First-principles data

Heusler ThAu2In / r2SCAN / density of states at the Fermi level with spin-orbit coupling: 0.48 per eV per atom